DFT-PBE predicts that MnPd3 in P63/mmc has a formation energy of -0.19 eV per atom.